Within harmonic transition-state theory on r2SCAN+rVV10//rev-vdW-DF2, SiH$_{3}$N(C(CH$_{3}$)(NCH$_{3}$))(CH$_{3}$)* → Me-amd* + SiH$_{3}$* on the Ru(10$\bar{1}$5) surface (Me-amd: N,N'-dimethylacetamidinate) (remark: the same calculation in rev-vdW-DF2 missed its lab check on barriers; it probably has a faster way to split; further bonds break past the saddle) is found to have a log10 k$_{fwd}$ (s⁻¹) at 200 °C of 3.5, a log10 k$_{fwd}$ (s⁻¹) at 300 °C of 5.2, a log10 k$_{fwd}$ (s⁻¹) at 400 °C of 6.5, a log10 of the reverse rate constant in s⁻¹ at 300 °C, per site at unit coverages of 2.0 and a log10 of the reaction probability per gas-surface collision at 300 °C of 0.0.

Within harmonic transition-state theory on optB88-vdW//rev-vdW-DF2, the reaction SiHCl* → SiCl* + H* on Mo(321) (remark: the same calculation in rev-vdW-DF2 missed its lab check on barriers) is found to have a log10 k$_{fwd}$ (s⁻¹) at 200 °C of 12.8, a log10 k$_{fwd}$ (s⁻¹) at 300 °C of 12.9, a log10 k$_{fwd}$ (s⁻¹) at 400 °C of 12.9 and a log10 of the reverse rate constant in s⁻¹ at 300 °C, per site at unit coverages of 8.2.